DFT results

At the DFT-PBEsol level, ZrNb5N6 (P-6m2) shows a ΔH_f of -1.4 eV atom⁻¹.

According to PBE+D3(BJ), CuSn₂ZnO₄ (copper tin zinc oxide) (P4mm, no. 99) has a ΔH_f of -1.0 eV atom⁻¹.

At the DFT-PBEsol level, the Mn-Fe-Pt-Co compound MnFePtCo (P4mm, no. 99) (remark: doubtful) shows a ΔH_f of -0.1 eV atom⁻¹.

At the PET-OMat-S (machine-learned potential) level, MnFeNi2P2 (Pmn21) shows a ΔH_f of -0.5 eV atom⁻¹.

According to PBE+U, MnNiAlO4 (Imma) has a ΔH_f of -2.2 eV atom⁻¹.

At the DFT-r2SCAN level, YGaAlN₃ (yttrium gallium aluminum nitride) (P3m1, no. 156) (remark: doubtful: it includes the strain energy of another functional's geometry) shows a ΔH_f of -1.1 eV atom⁻¹.

At the DFT (LDA) level, BiNbTe₄ (bismuth niobium telluride) (Pmn2₁, no. 31) (remark: doubtful: it includes the strain energy of another functional's geometry) shows a ΔH_f of -0.2 eV atom⁻¹.

According to DFT (LDA), the Mn-Fe-Co-Ni compound MnFe₂CoNi₈ (Pmmm, no. 47) has a ΔH_f of 0.0 eV atom⁻¹.

According to DFT-r2SCAN, Zr3HfO8 (Amm2) has a ΔH_f of -3.8 eV atom⁻¹.

According to MACE-MPA-0 (machine-learned potential), Au2PdSn (Fm-3m) has a ΔH_f of -0.1 eV atom⁻¹.

According to DFT-PBE, thenardite (Na₂SO₄) has a ΔH_f of -1.8 eV atom⁻¹. In experiments on it, the formation enthalpy is -1384.5 kJ/mol (298 K).

According to DFT-PBEsol, Cd2HgZnS4 (P3m1) (P3m1 order with 10% unlike pairs) has a ΔH_f of -0.5 eV atom⁻¹.

According to PET-OMat-S (machine-learned potential), GaInNAs (Pmm2, no. 25) has a ΔH_f of 0.0 eV atom⁻¹.

At the DFT-PBEsol level, BiPbSbTe₄ (I4̄m2, no. 119) shows a ΔH_f of -0.1 eV atom⁻¹.

According to DFT-PBE, ordered Ba₀.₅Ca₀.₅NbO₃ (P4mm, no. 99) has a ΔH_f of -2.8 eV atom⁻¹.

According to DFT-PBEsol, GdLuO₃ (gadolinium lutetium oxide) (P3m1, no. 156) has a ΔH_f of -3.6 eV atom⁻¹.

According to optB88-vdW, TaMnB₂ (tantalum manganese boride) (Amm2, no. 38) (remark: doubtful: it includes the strain energy of another functional's geometry) has a ΔH_f of -0.5 eV atom⁻¹.

At the MACE-MPA-0 (machine-learned potential) level, Nb₂BAs (P6₃/mmc, no. 194) shows a ΔH_f of -0.7 eV atom⁻¹.

According to PET-OMAD-S+D3(BJ) (machine-learned potential), ordered GaSe₀.₅S₀.₅ (P6̄m2, no. 187) has a ΔH_f of -0.6 eV atom⁻¹.

According to vdW-DF-C09, AuCu3In4 (P3m1) (remark: doubtful: it includes the strain energy of another functional's geometry) has a ΔH_f of 0.2 eV atom⁻¹.

According to DFT-r2SCAN, Cd₃Mg₄O₇ (cadmium magnesium oxide) (Imm2, no. 44) has a ΔH_f of -2.1 eV atom⁻¹.

According to DFT-r2SCAN, AuBiSe₂ (gold bismuth selenide) (P3m1, no. 156) (remark: doubtful: it includes the strain energy of another functional's geometry) has a ΔH_f of 0.0 eV atom⁻¹.

According to rSCAN, ordered CdSe₀.₅Te₀.₅ (P3m1, no. 156) (remark: doubtful: it includes the strain energy of another functional's geometry) has a ΔH_f of -0.6 eV atom⁻¹.

According to PET-OMat-S (machine-learned potential), the Y-Mg-In compound YMg₄In (F4̄3m, no. 216) has a ΔH_f of 0.0 eV atom⁻¹.